We ran LDA on a neutral Al vacancy (site 2 of 3) in InGa3Al3P7 (space group R3m) (42-atom cell) (remark: doubtful: the moment doesn't fit the electron count, so bands are partly filled on this k-mesh) and found that its net spin moment of the cell is 1.375 μB and its largest spin moment on one atom is 0.317 μB.

We ran RS-DDH on Cd$_\text{Zn}$ in ZnPdLa$_2$O$_6$ (space group R$\bar{3}$) (1 out of 4) and found that its calculated widest gap near the Fermi level is 2.627 eV and its calculated gap between filled and empty levels is 2.627 eV.

When neutral v$_\text{Na}$ in PbNa$_2$GeSe$_4$ (space group Cm) (32-atom simulation cell, with respect to the elemental phases) is calculated with LDA (remark: doubtful), the formation energy is 2.69 eV.

When a neutral H vacancy (1-fold site) in K3MnH5 (space group I4/mcm) (36-atom cell) is calculated with PBEsol (remark: not the ground state), the net spin moment of the cell is 19 μB and the largest spin moment on one atom is 3.422 μB.

When Mg$_\text{In}$ (7-fold site) in In$_4$Pt$_3$ (space group R$\bar{3}$m) (1 out of 16) is calculated with r²SCAN, the lattice constant a is 4.195 Å, the lattice constant c is 28.88 Å, the mean distance from the doped site to its 7 nearest neighbours is 2.866 Å and the change in volume per atom is -0.494 %.

When a (111)-oriented surface of L12 Mn$_3$Sb (8.7 Å thick layer) is calculated with PBEsol+DMFT, the largest lasting moment of a d shell in the paramagnet is 3.536 μB and the largest instantaneous moment of a d shell is 3.677 μB.

We ran vdW-DF3-opt1 on a film with its surfaces parallel to the (110) planes of GaCuNiRh (with a thickness of about 8 Å) (remark: doubtful) and found that its density of states within about 0.2 eV of the Fermi level is 0.745 states/eV per atom.

We ran r²SCAN on Si$_\text{Ge}$ (8-fold site) in Pd$_{25}$Ge$_9$ (space group P$\bar{3}$) (1 out of 9) and found that its lattice constant a is 7.404 Å, its lattice constant c is 10.60 Å, its mean distance from the doped site to its 8 nearest neighbours is 2.469 Å and its change in volume per atom is -0.485 %.

We ran HSE06 on a (11$\bar{2}$0)-oriented surface of CoLiRb$_2$Cl$_6$ (space group P$\bar{3}$m1) (13.7 Å thick layer) and found that its calculated band gap is 3.21 eV.

When Zr$_8$Sc (space group I4/mmm) is calculated with MACE-MPA-0 (machine-learned potential), the volume is 23.3 Å³ per atom.

We ran HSE06 on a (010)-oriented surface of Co$_3$Mn$_2$Si (space group Cmmm) (11.9 Å thick layer) and found that its magnetic moment is 1.75 μB per atom.

We ran r²SCAN on GaCrAg$_2$F$_8$ (space group Cmmm) and found that its volume is 14.1 Å³ per atom.